Computed values

Task: estimate the r2SCAN, Reuss's bound at 300 K result for Cs2NaIrF6 in Fm-3m.
Answer: Reuss bulk modulus K_R at 300 K (r2SCAN) 37.7 GPa

Q: What does r²SCAN give for BaPd3Au2 intermetallic in P6/mmm, #191?
A: The formation enthalpy is -0.53 eV atom⁻¹.

Q: What does r²SCAN give for BiScO4 in Cmmm?
A: The rigidity modulus is 79 GPa and the Young's modulus (Y) is 205 GPa.

Q: What does r²SCAN give for the (10-17) surface of Sr4Ta3VO12 in R-3?
A: The surface energy σ is 1.24 J/m².

Task: estimate the Boltzmann equation in r2SCAN result for the gadolinium zirconium oxide Gd2ZrO5 in Cmcm, #63.
Answer: wave-like tunneling fraction of the lattice thermal conductivity at 300 K from the Boltzmann transport equation with r2SCAN 3.83 % and average frequency-normalised phonon linewidth at 300 K (Boltzmann transport, r2SCAN) 2.04 %

Task: estimate the r²SCAN result for VAg4Au4 in I4/mmm.
Answer: atomic volume 17.3 Å^3/atom

Task: estimate the r²SCAN result for the zinc platinum oxide ZnPt3O6 in Cmmm, #65.
Answer: density 11.06 g cm⁻³, decomposition energy (negative if stable) -33 meV atom⁻¹ and energy of cohesion 4.41 eV atom⁻¹

Q: What does strained cells' stresses (r2SCAN) give for Th3Sb4 in I-43d (temperature: 600, bands: hse06, carriers: electrons, doping: 19)?
A: The longitudinal (P-wave) modulus fed into AMSET is 141 GPa.

Task: estimate the r²SCAN result for the bismuth copper sulfide BiCu3S4 in Pmn21, #31.
Answer: density 5.44 g cm⁻³, decomposition energy (negative if stable) 39 meV atom⁻¹, energy of cohesion 3.51 eV atom⁻¹ and DOS(E_F) 0.78 per eV per atom

Task: estimate the r²SCAN result for the strontium uranium oxide Sr3UO6 in P21/c, #14.
Answer: rigidity modulus 45 GPa and Young's modulus (Y) 118 GPa

Task: estimate the r²SCAN result for SrCu4Zn2 intermetallic in P21/c, #14.
Answer: rigidity modulus 29 GPa and Young's modulus (Y) 77 GPa

Q: What does r²SCAN give for the (121) face of HgGaAlSiAs4 in I-4, #82?
A: The surface energy σ is 0.63 J/m².

Task: estimate the r²SCAN result for Zn2SeS in P-4m2 (temperature: 300).
Answer: c-axis lattice thermal conductivity at 300 K from the Boltzmann transport equation with r2SCAN 17.04 W m-1 K-1

Q: What does r²SCAN give for the rubidium bismuth oxide RbBiO3 in R-3, #148?
A: The net magnetic moment μ is 0.00 μB/atom.

Q: What does r2SCAN+rVV10 give for the sodium lithium palladium hydride NaLiPdH6 in F-43m, #216?
A: The calculated lowest direct bandgap is 4.00 eV.

Task: estimate the r2SCAN+rVV10 result for the (21-31) face of SiPF7 in R3m, #160.
Answer: surface energy σ 0.10 J/m²